Simulation summary

Calculations on Ag2Zn7 (P-31m) with DFT (LDA) yield a DOS near E$_{F}$ (about ±0.4 eV) of 0.282 states/eV per atom. Calculations on Au substituting for Ag (next to 8 Ag and 4 Cu) in Ag4Cu (I4/mmm) (1 in 20) with DFT-r2SCAN yield a DOS near E$_{F}$ (about ±0.4 eV) of 0.252 states/eV per atom. With WC, we obtain for Sr2Rh4ZnSn3 (P-4m2) a DOS near E$_{F}$ (about ±0.4 eV) of 0.486 states/eV per atom. Calculations on a neutral carbon-site vacancy (site 4 of 4) in ordered Ge$_{1.75}$Si$_{0.25}$C (P3m1) (36-atom cell) with GFN1-xTB (tight binding) yield a DOS near E$_{F}$ (about ±0.4 eV) of 0.203 states/eV per atom. Calculations on TaTiMo$_{2}$Al$_{12}$ (Fmmm) with DFT-r2SCAN yield a DOS near E$_{F}$ (about ±0.4 eV) of 0.342 states/eV per atom. Calculations on Nb12PtSn3 (Pmmm) with r²SCAN+SOC yield a DOS near E$_{F}$ (about ±0.4 eV) of 0.969 states/eV per atom. With MS0, we obtain for Sc$_{2}$Hf$_{2}$PdPt$_{11}$ (I4/mmm) a DOS near E$_{F}$ (about ±0.4 eV) of 0.432 states/eV per atom. Calculations on a neutral oxygen-site vacancy (next to 1 Mo) in Sr$_{4}$MoVO$_{8}$ (Cmmm) (28-atom cell) with DFT-HSE06 yield a DOS near E$_{F}$ (about ±0.4 eV) of 0.065 states/eV per atom, a spin polarization around the Fermi energy of 98.94 %, a total spin magnetic moment of the cell of 6 μB and a largest on-site spin moment of 1.385 μB. With DFT (LDA), we obtain for CoRhCu2Al4 (#35) a DOS near E$_{F}$ (about ±0.4 eV) of 0.140 states/eV per atom. With r²SCAN+rVV10, we obtain for a magnesium substitutional on aluminum in NbRu$_{2}$Al (Fm$\bar{3}$m) (1 in 8) a DOS near E$_{F}$ (about ±0.4 eV) of 0.244 states/eV per atom. Calculations on an iridium substitutional on rhodium (site 1 of 2) in Rh$_{2}$CoAl$_{4}$ (P4/mmm) (1 in 8) with TASK yield a DOS near E$_{F}$ (about ±0.4 eV) of 0.396 states/eV per atom. With DFT-r2SCAN, we obtain for an aluminum substitutional on germanium (site 1 of 2) in ordered Y$_{4}$Ge$_{2.5}$Sn$_{0.5}$ (I$\bar{4}$) (10% Al) a DOS near E$_{F}$ (about ±0.4 eV) of 0.333 states/eV per atom. Calculations on a neutral Si vacancy (5-fold site) in Ba2ZnGa4Si3 (P-4m2) (30-atom cell) with DFT-r2SCAN yield a DOS near E$_{F}$ (about ±0.4 eV) of 0.342 states/eV per atom. Calculations on a neutral gold-site vacancy in AuNiSb (F$\bar{4}$3m) (24-atom cell) with r²SCAN+SOC yield a DOS near E$_{F}$ (about ±0.4 eV) of 0.568 states/eV per atom. Calculations on a zinc substitutional on iron in FeCo$_{8}$Ni (Pm) (1 in 4) with GAM yield a DOS near E$_{F}$ (about ±0.4 eV) of 0.967 states/eV per atom, a spin polarization around the Fermi energy of -72.94 %, a total spin magnetic moment of the cell of 65.67 μB and a largest on-site spin moment of 2.699 μB. With r²SCAN+SOC, we obtain for a neutral gold-site vacancy (site 3 of 3) in Pd$_{3}$Au$_{2}$Al (C2/m) (36-atom cell) a DOS near E$_{F}$ (about ±0.4 eV) of 0.294 states/eV per atom. Calculations on VCrB$_{2}$ (Amm2) with rev-vdW-DF2 yield a DOS near E$_{F}$ (about ±0.4 eV) of 0.544 states/eV per atom. Calculations on an antimony substitutional on titanium in cubic Laves phase TiCr$_{2}$ (1 in 8) with BLYP yield a DOS near E$_{F}$ (about ±0.4 eV) of 0.817 states/eV per atom. Calculations on a neutral Ca vacancy in CaIr2Ge2 (I4/mmm) (25-atom cell) with r²SCAN+SOC yield a DOS near E$_{F}$ (about ±0.4 eV) of 0.333 states/eV per atom. With r²SCAN+SOC, we obtain for Y$_{3}$Ir$_{2}$In$_{4}$ (P$\bar{6}$) a DOS near E$_{F}$ (about ±0.4 eV) of 0.532 states/eV per atom. Calculations on a neutral copper-site vacancy in CuGe$_{2}$P$_{3}$ (Imm2) (30-atom cell) with DFT-HSE06 yield a DOS near E$_{F}$ (about ±0.4 eV) of 0.102 states/eV per atom. With DFT-r2SCAN, we obtain for a neutral rhodium-site vacancy in RhNi$_{3}$Ge$_{4}$ (Pm) (32-atom cell) a DOS near E$_{F}$ (about ±0.4 eV) of 0.310 states/eV per atom. Calculations on a potassium substitutional on strontium in SrAgCu$_{2}$Sb$_{2}$ (P$\bar{3}$m1) (1 in 4) with SG4 yield a DOS near E$_{F}$ (about ±0.4 eV) of 0.389 states/eV per atom. Calculations on CrPt$_{6}$Ni (P4/mmm) with DFT-PBEsol (remark: doubtful) yield a DOS near E$_{F}$ (about ±0.4 eV) of 1.319 states/eV per atom, a spin polarization around the Fermi energy of 34.13 % and a largest on-site spin moment of 2.282 μB. With DFT-HSE06, we obtain for Bi substituting for P (6-fold site) in WP2 (C2/m) (1 in 24) a DOS near E$_{F}$ (about ±0.4 eV) of 0.220 states/eV per atom. With HISS, we obtain for Y2Ir3CoGa4 (P-4m2) a DOS near E$_{F}$ (about ±0.4 eV) of 0.338 states/eV per atom. Calculations on a neutral tantalum-site vacancy in TaIrRhZn (I$\bar{4}$m2) (32-atom cell) with DFT-HSE06 yield a DOS near E$_{F}$ (about ±0.4 eV) of 0.318 states/eV per atom. With optB86b-vdW, we obtain for 1T-niobium ditelluride a DOS near E$_{F}$ (about ±0.4 eV) of 0.613 states/eV per atom. Calculations on a neutral germanium-site vacancy (site 6 of 7) in Ge$_{7}$Si$_{4}$C (Cm) (36-atom cell) with DFT-PBEsol yield a DOS near E$_{F}$ (about ±0.4 eV) of 0.214 states/eV per atom. Calculations on a neutral tin-on-copper antisite defect in Cu$_{4}$Zn$_{8}$Sn (C2/m) (26-atom cell) with DFT-PBEsol yield a DOS near E$_{F}$ (about ±0.4 eV) of 0.308 states/eV per atom. Calculations on a neutral native sulfur interstitial in Sc$_{3}$AsS$_{2}$ (Immm) (30-atom cell) with DFT-PBEsol yield a DOS near E$_{F}$ (about ±0.4 eV) of 0.418 states/eV per atom. Calculations on a neutral scandium-site vacancy (next to 6 Sc and 6 Y) in Y$_{5}$Sc$_{3}$ (P4mm) (32-atom cell) with HSEsol yield a DOS near E$_{F}$ (about ±0.4 eV) of 1.417 states/eV per atom.